Simulation summary

DFT (LDA) gives a Fᵢ× center in Bi₃SbSe₃Te₃ (Cm) (30-atom cell, chemical potentials of the pure elements) (remark: doubtful: it includes the strain energy of another functional's geometry) a ΔEf of -2.01 eV.